Simulation summary

Within r²SCAN, IrSb (P63/mmc) is found to have a 5d orbital population per Ir atom (occupied states) of 8.2, an EF-referenced center of mass of the occupied Ir 5d partial DOS of -3.11 eV, a 5s orbital population per Sb atom (occupied states) of 1.6, an EF-referenced center of mass of the occupied Sb 5s partial DOS of -10.46 eV, a 5p orbital population per Sb atom (occupied states) of 3.2 and an EF-referenced center of mass of the occupied Sb 5p partial DOS of -4.61 eV.

Within HSE, monoclinic NaHfVSe4 (Cm, No. 8) is found to have a calculated E_gap of 1.04 eV.